First-principles data

Crystal  System  Functional  Remark  Binding energy Eb of the hafnium 4f7/2 level with respect to the vacuum level of the surface without adsorbates (calibrated to one measured line) [eV]
aminated (001) surface of monoclinic HfO2 with 3.8 bridging NH2 and 3.8 bridging OH groups per nm²  surface Hf atom (bonded to 5 O and N, and to Cl of the adsorbate; 1.3 Å below the adsorbate-free surface's top heavy atom; one of 2 alike) beside intact adsorbed HfCl4, surface coverage 0.95 nm⁻²  r2SCAN ΔSCF on r2SCAN+rVV10 geometries  its lab check passed, but had no case like this; the surface is metastable, as it has a lower form; its calibration, in a metal, may not carry over; less sure for a transition metal in a compound  20.56